First-principles data

Task: estimate the HSE06 result for an As dopant on an In site in h-YInO3 (site fraction 1/6).
Answer: length of lattice vector a 6.299 angstrom, unit-cell edge length c 12.26 angstrom, average distance from the dopant site to its 5 nearest neighbors 2.110 angstrom and atomic volume change ΔΩ/Ω_0 0.234 %